Simulation summary

compound  symmetry  theory  magnetic moment [μB/atom]
Na8Al6HSi6O26F  P1, triclinic  r2SCAN  0.00